First-principles data

LAK on r²SCAN geometries gives an In atom (bonded to 5 O; 3.82 Å from the defect) at interstitial H (charge -1; as a hydroxyl; nearest metals Zn at 2.2 Å, Ga at 2.4 Å, Ga at 2.6 Å, In at 2.7 Å and Ga at 3.1 Å) in amorphous InGaZnO4 (a-InGaZnO4) (remark: such values missed their lab check, which had only other elements; a learned potential made the glass; the structure isn't a minimum in HSE06; metals trap two of the electrons, and in HSE06 such forms are almost never as stable as charge +1; includes a lasting rearrangement of the glass) a ¹¹⁵In quadrupolar coupling constant C_Q of -61 MHz.
HSE06 on r²SCAN geometries predicts that an In atom (bonded to 5 O; 3.83 Å from the defect) at an O vacancy holding one H (charge +1; as H on metal; the missing O was bonded to 2 In, 1 Ga and 1 Zn; nearest metals Ga at 1.9 Å, In at 2.4 Å, In at 2.5 Å, Zn at 2.6 Å and In at 3.4 Å) in amorphous 3:1:1 indium-gallium-zinc oxide (remark: such values missed their lab check, which had only other elements; a learned potential made the glass) has a ¹¹⁵In quadrupolar coupling constant C_Q of -286 MHz.
HSE06 on r²SCAN geometries predicts that an In atom (bonded to 4 O; to 5 O without the defect; 2.63 Å from the defect) at an O vacancy (charge 0; the missing O was bonded to 3 In and 1 Ga; nearest metals In at 1.8 Å, Ga at 1.9 Å, In at 2.6 Å, In at 3.4 Å and In at 3.6 Å) in amorphous 2:1:1 indium-gallium-zinc oxide (remark: such values missed their lab check, which had only other elements; a learned potential made the glass) has a ¹¹⁵In quadrupolar coupling constant C_Q of 353 MHz.
HSE06 on r²SCAN geometries gives an In atom (bonded to 6 O; 3.97 Å from the defect) at an O vacancy holding one H (charge +1; as H on metal; the missing O was bonded to 1 Ga and 2 Zn; nearest metals Ga at 1.9 Å, Zn at 2.0 Å, Zn at 2.3 Å, In at 3.0 Å and Ga at 3.4 Å) in amorphous 5:1:3 indium-gallium-zinc oxide (remark: such values missed their lab check, which had only other elements; a learned potential made the glass) a ¹¹⁵In quadrupolar coupling constant C_Q of -148 MHz.